1. diamond cubic Si, defect pair of S on a lattice site and Se on a lattice site, overall spin moment 1 μB when the defect charge is +1, 0 μB when it is 0: HSE06 + one-dimensional multiphonon theory (remark: depends on the cell's size; from an extrapolated curve; other routes probably dominate; such values missed their lab check badly, and real capture can be far faster) direct multiphonon capture cross-section at 300 K (electron capture at charge +1) 2.1e-15 cm², direct multiphonon capture cross-section at 150 K (electron capture at charge +1) 1.4e-15 cm², direct multiphonon capture cross-section at 450 K (electron capture at charge +1) 3.2e-15 cm², direct multiphonon capture coefficient at 300 K (electron capture at charge +1) 4.4e-08 cm³/s, activation energy of the capture cross-section near 300 K (electron capture at charge +1) 0.02 eV
2. Au at the coincidence interface of Cu(111) with Si-terminated 3C-SiC(111), one solute atom per 0.72 nm², matched at 13:9 surface cells, rotated by 13.9°, SiC strained by -1.4% and -1.4%: DFT-PBEsol (remark: not checked against measurements; an idealized interface, with no sites tried inside the SiC) segregation energy from a substitutional site in bulk Cu (negative if bound) (most stable site) -0.33 eV
3. elementary step *Si₂H₆ → *SiH₃SiH₂ + *H on Si-terminated C54-TiSi₂(111) in the presence of 1.7 preadsorbed C₆H₆ per nm², lateral cell area: 1.82 nm²: r2SCAN+rVV10//rev-vdW-DF2 (remark: the same calculation in rev-vdW-DF2 missed its lab check on clean surfaces' barriers; an adsorbed state may be short-lived; it may split as it lands) activation barrier from the adsorbed reactant 0.11 eV
4. Ta₄N₅ in I4/m, tetragonal, substitutional Pt impurity at the Ta site, rich limits from the elemental reference phases or the onset of spontaneous vacancy formation, neglecting secondary compound phases: PBEsol on r2SCAN geometries (remark: not checked against measurements) solution energy (Ta-rich, Pt from bulk Pt) 5.80 eV, solution energy (N-rich, Pt from bulk Pt) 2.96 eV
5. monoclinic HfO₂ in P2₁/c, monoclinic, defect pair of a substitutional C impurity at the O site and a substitutional Sc impurity at the Hf site, charge +1, spin 1, on the O site with 3 Hf at a mean 2.08 Å, about C1 symmetry, nucleus: Sc with 6 O at 2.06 to 2.19 Å and 1 C at 2.31 Å, part of the defect, 2.31 Å from the atom with the most spin: DFT-HSE06 (remark: the ground state is unsure) net spin on the atom (in its Voronoi cell) 0.099 electrons, net s spin on the atom (in its PAW sphere) 0.002 electrons, net p spin on the atom (in its PAW sphere) 0.013 electrons, net d spin on the atom (in its PAW sphere) 0.079 electrons
6. La substituting for Hf paired with an O vacancy at the 180° domain wall on (110) in polar orthorhombic (Pca2₁) Hf₀.₅Zr₀.₅O₂, tetragonal pattern switched across the wall, aligned polar layers, cations layer-ordered with planes alternating along c, charge state +1, defect positions (0, 0, 0) and (0.25, -0.25, -0.25) relative to the non-polar parent cell, O site of coordination 3, one defect per 74 Å² of wall, oxygen moving across the cation plane as the wall steps: PBEsol on r2SCAN+rVV10 geometries (remark: not checked against measurements; the defect changes its form as the wall passes; a layer can be half reversed, so the wall's places are only nominal; the wall slides freely from some places; depends on the cell's width; uncorrected for its images' field, which can attract the wall) highest overall climb for the wall to pass the defect (easier direction) 0.975 eV, highest overall climb for the wall to pass the defect (harder direction) 1.374 eV
7. crystalline InAs (F-43m) containing 6.25 Hg_In impurities per hundred In sites (1.1×10²¹ cm⁻³), periodic impurity array (q = 0), undoped r2SCAN+rVV10 latt. params., w/o SOC: LAK on r2SCAN geometries (remark: not checked against measurements) dopant scattering potential for holes (rms matrix element times cell volume, between states 0.73 Å⁻¹ apart and 0.26 eV from the band edge) 110 eV Å³
8. rocksalt-structured ZnO with substitutional Sn (4.17% of cation sites) and charge-compensating cation vacancies (4.17% of cation sites), stress-free, Zn₄₄Sn₂O₄₈ SQS supercell, one configuration: DFT-PBEsol (remark: the same calculation in HSE06 missed its lab check) calculated band gap (counting any defect levels) 0.84 eV
9. rhombohedral LaAlO₃, La monovacancy, overall spin moment 2 μB when the defect charge is -1, 1 μB when it is -2: HISS (remark: such values missed their lab check) vertical emission energy if radiative (electron capture at charge -1) 3.50 eV, vertical photoionization energy (hole release from charge -1) 2.66 eV
10. a 2-atom Mo cluster on bare GaAs(110), lowest form found, including any reaction with the surface: rev-vdW-DF2 (remark: the same calculation in r2SCAN+rVV10 missed its lab check; may include a change of the surface itself; an atom lies within the surface; it reacts with the surface, and a lower structure may well be missing) binding energy per atom against isolated adatoms (positive if bound) 0.58 eV
11. gaseous Mo(NtBu)2Br2, name: dibromobis(tert-butylimido)molybdenum: binary-encounter-Bethe (BEB) theory on G0W0 levels//ωB97X-D3(BJ) (remark: not checked against measurements) peak total electron-impact ionization cross section 40.9 Å², electron energy at the peak of the ionization cross section 70 eV
12. inward diffusion of O at the Si/Ti-terminated Ti5Si3(0001) surface, the most weakly bound atom of an adsorbed layer of 10.4 O atoms/nm² (5 per cell), with the others left on the surface, from its most stable site on the surface to that up to 2.15 Å deep: RPBE + harmonic transition-state theory on rescaled rev-vdW-DF2 geometries and vibrations (remark: not checked against measurements; metastable, as a structure with one of the layer's atoms under the surface lies lower; the saddle leads to a state with another adatom moved) log10 of the rate constant in s⁻¹ (200 °C) 6.2, log10 of the rate constant in s⁻¹ (300 °C) 7.4, log10 of the rate constant in s⁻¹ (400 °C) 8.2
13. gas-phase silylation Ni(Me-amd)2 + Si2H6 → Ni(Me-amd)(SiH3) + SiH3N(C(CH3)(NCH3))(CH3), Me-amd: N,N'-dimethylacetamidinate: ωB97X-D3(BJ) (remark: spin-contaminated) transition-state entropy at 298 K and 1 bar (relative to the separated reactants, singlet path, step 1 of 2) -174.4 J/(mol K), zero-point contribution to the transition-state enthalpy (relative to the separated reactants, singlet path, step 1 of 2) 6.8 kJ/mol
14. gas-phase dissociative ionization e⁻ + PdCl2(cod) → PdCl(cod) + Cl⁺ + 2 e⁻, cod: 1,5-cyclooctadiene: ωB97M-V//ωB97X-D3(BJ) (remark: not checked against measurements) thermochemical threshold energy at 0 K 15.80 eV
15. rhombohedral Bi₂Se₃, substitutional Ce impurity at the Bi site: DD-RSH-CAM (remark: a further charge may be stable; this method missed its lab check) only stable charge 0.00 e
16. amorphous SiO₂ (4.1 OH/nm²), etch step (*O)SiF3 + HCl(g) + H2O(g) → *OH + H2O(g) + SiClF3(g) (HCl breaking the last Si-O back bond, with H2O as the proton's relay; once the site has reacted with 2 HF), bonded neighbors of one Si in the initial state: F (1.56 Å), F (1.57 Å), F (1.57 Å), O (1.60 Å), lateral cell area 1.45 nm²: r2SCAN+rVV10 (remark: a proton is already shared or passed in the adsorbed state; one patch of a glass that a learned potential made; one site of one small amorphous model; the surface is metastable, as it has a lower form) zero-point correction to the co-adsorption energy of both molecules before reaction 0.18 eV
17. a-In-Ga-O (cation ratio In:Ga = 3:1), O atom (bonded to 3 In; 2.91 Å from the defect) at interstitial H (charge +1; as a hydroxyl; nearest metals In at 2.5 Å, In at 2.7 Å, In at 2.9 Å, In at 3.2 Å and In at 3.3 Å): HSE06 on r2SCAN geometries (remark: such values missed their lab check; a learned potential made the glass) quadrupole coupling C_Q of ¹⁷O 4.95 MHz
18. post-reactive complex for NbF₅ + GeH₄ → NbHF₄ + GeH₃F (ligand exchange, gas phase), 2S+1 = 1: PBE0-D3(BJ)//ωB97X-D3(BJ) (remark: not checked against measurements) enthalpy at 298 K relative to the separated reactants 70.9 kJ/mol
19. a 6-layer stack of WS2 in AbA BcB CaC BcB AbA BcB stacking, sites lettered from the bottom, anions in capitals: rev-vdW-DF2 with spin-orbit coupling (remark: not checked against measurements) mean electrostatic potential at layer 2's atoms minus layer 1's (from the bottom) -51.7 mV, mean electrostatic potential at layer 3's atoms minus layer 2's (from the bottom) -59.6 mV, mean electrostatic potential at layer 4's atoms minus layer 3's (from the bottom) 59.7 mV, mean electrostatic potential at layer 5's atoms minus layer 4's (from the bottom) 60.0 mV, mean electrostatic potential at layer 6's atoms minus layer 5's (from the bottom) -67.9 mV
20. (001) superlattice composed of the perovskites BaTiO₃ and BaSnO₃, 3:1 layering, zero stress, Amm2: r2SCAN+rVV10 (remark: not checked against measurements) largest displacement of O from its ideal site 0.10 Å
21. amorphous form of In₂O₃, In atom (bonded to 6 O at 2.15 to 2.49 Å), undefected host, quenched structure no. 6: r2SCAN with semicore states (remark: such values missed their lab check, which had only other elements; a learned potential made the glass) quadrupole coupling C_Q of ¹¹⁵In 185 MHz
22. interstitial H near the interface of GeO2 on Ge(001), 0.3 Å into the amorphous GeO2 from interface 1, bonded to 1 O at charge +1, bonded to 1 Ge at charge -1, Fermi level at the VBM of Ge, against H2 molecules: DFT-r2SCAN (remark: one site in one model; not checked against measurements) formation energy (charge +1) 0.34 eV
23. hydroxyl-covered monoclinic ZrO₂(1̄11) with a bridging OH density of 4.5 × 10¹⁴ cm⁻², surface Zr atom (bonded to 6 O, and to O of the adsorbate; 1.6 Å below the adsorbate-free surface's top heavy atom) beside intact adsorbed butanal, coverage = 0.75/nm2: r2SCAN ΔSCF on r2SCAN+rVV10 geometries (remark: its lab check passed, but had no case like this; its calibration, in a metal, may not carry over; a bond of the surface opens; less sure for a transition metal in a compound) core-level Zr 3d5/2 binding energy (from the vacuum level of the adsorbate-free surface, calibrated to one measured line) 186.04 eV
24. a-InGaZnO (In:Ga:Zn = 1:3:6), In atom (bonded to 5 O; 2.74 Å from the defect) at interstitial H (charge +1; as a hydroxyl; nearest metals Zn at 2.2 Å, Zn at 2.4 Å, Ga at 2.4 Å, In at 2.7 Å and Zn at 2.8 Å): DFT-r2SCAN (remark: not checked against measurements; a learned potential made the glass; without the cell's charged background, about 0.2 eV higher per unit of positive charge; with the core hole its sign may differ) initial-state In 1s binding-energy shift (relative to its element's mean in the defect-free film) 0.77 eV, initial-state In 1s binding-energy shift (relative to the same atom without the defect) 0.39 eV
25. Hf₀.₅Zr₀.₅O₂ (polar orthorhombic Pca2₁) doped with Sc on 12.5% of the cation sublattice and charge-balanced by vacancies on 3.12% of O sites, in-plane lattice fixed to the polar phase's (111) plane at -2% biaxial strain, most stable orientation of this phase, one Hf₁₄Zr₁₄Sc₄O₆₂ special quasirandom structure: DFT-PBEsol (remark: not checked against measurements; the best-oriented polar phase is strongly distorted) shortest edge of the pseudocubic cell 5.026 Å, middle edge of the pseudocubic cell 5.053 Å, longest edge of the pseudocubic cell 5.156 Å
26. (202̄3) twin boundary of TaN with the WC structure: PBEsol+SOC + Landauer transport (remark: the same calculation in r2SCAN missed its lab check on pure metals' clean boundaries; a lower structure may exist; sensitive to the cell, as the crystal has few channels; may not be converged) specific resistance 258 fΩ m², mean electron reflection probability 80.4 %, Landauer conductance per area 0.003113 ×10¹⁵ S/m²
27. clean InP(001)-2×4 with mixed dimers, reaction Si2H6(g) → SiH3* + SiH3* (dissociative adsorption; SiH3 goes to the P atom and SiH3 to the In atom) at the two atoms of one dimer (bare In and bare P), 2.77 nm² cell: RPBE//r2SCAN+rVV10 (remark: not checked against measurements) reaction energy (from the separated reactants to the product, at the best site found) -0.58 eV
28. AuAl2 in Fm-3m, Al migration by the vacancy mechanism, self-diffusion: DFT-r2SCAN (remark: not checked against measurements; activation energies built on it missed their lab check) migration barrier (in all three dimensions) 1.09 eV
29. GaSb (F-43m) with Ge on 1.56% of the Ga sites (2.7×10²⁰ cm⁻³), periodic array of neutral dopants, at the undoped r2SCAN+rVV10 lattice, no spin-orbit coupling: TASK on r2SCAN geometries (remark: not checked against measurements; the conduction band edge is ill-defined) shift on doping of the lowest level into which the conduction band edge splits -0.244 eV, spectral weight of the lowest level into which the conduction band edge splits 40 %, shift on doping of the second-lowest level into which the conduction band edge splits 0.050 eV, spectral weight of the second-lowest level into which the conduction band edge splits 56 %
30. reactant complex (RC) for the ligand-exchange reaction TaH₂I₃ + AlH₃ → TaH₃I₂ + AlH₂I in the gas phase, 2S+1 = 1: PBE0-D3(BJ)//ωB97X-D3(BJ) (remark: not checked against measurements) enthalpy at 298 K relative to the separated reactants -145.4 kJ/mol
31. a-Ga-Zn-O (cation ratio Ga:Zn = 5:1), Zn atom (bonded to 5 O; to 4 O without the defect; 3.56 Å from the defect) at an O vacancy holding one H (charge +1; as H on metal; the missing O was bonded to 3 Ga; nearest metals Ga at 1.6 Å, Ga at 1.9 Å, Ga at 2.3 Å, Ga at 3.2 Å and Ga at 3.6 Å): LAK on r2SCAN geometries (remark: such values missed their lab check; a learned potential made the glass; includes a lasting rearrangement of the glass) quadrupole coupling C_Q of ⁶⁷Zn 10.5 MHz
32. amorphous InGaZnO4 with 6.9 OH per nm², reaction O-H* + AlEt3 → O-AlEt2* + C2H6 (first ligand exchange), 1.16 nm² cell: HSE06-D3(BJ)//r2SCAN+rVV10 (remark: one patch of a glass that a learned potential made) lowest unoccupied level of the slab (after the step, with any gaseous product gone, relative to vacuum) -4.20 eV